DFT results

## Gd2Co17 (space group R-3m, no. 166)
r2SCAN results
formation energy: -0.1 eV per atom